First-principles data

[MACE-MPA-0 (machine-learned potential)] Sn₂ScLa₃Sr₂O₁₂ (R3, #146): formation energy from the elements = -2.97 eV/atom
[r²SCAN+D3(BJ)-ATM] Sc₇Y₃ (C2/m, #12) (remark: doubtful: it includes the strain energy of another functional's geometry): formation energy from the elements = 0.08 eV/atom
[SevenNet-0+D3(BJ) (machine-learned potential)] AlRbS₂ (Ama2, #40): formation energy from the elements = -1.35 eV/atom
[optPBE-vdW] MnCrSe₄ (P2/m, #10), 2D slab, layer number N = 1: formation energy from the elements = -0.40 eV/atom